Calculated properties

According to DFT (PBEsol), N3 Ta2 V1 (P6̄) has a density of 12.00 g/cm³, a mean distance to the nearest neighbour of 2.045 Å, a lattice constant a of 5.079 Å, a lattice constant c of 2.817 Å and a mean distance from the V site to its 6 nearest neighbours of 2.073 Å.